crystal	symmetry	case	theory	electronic DOS in a window of about ±0.2 eV centered on the Fermi energy [states/eV per atom]
tetragonal CoGe$_{2}$	I4/mcm	(101)-oriented surface, 7.5 Å thick film	HSE	0.410
PtB	-	slab cut parallel to the (100) plane, slab thickness of about 8 Å	HSE	0.403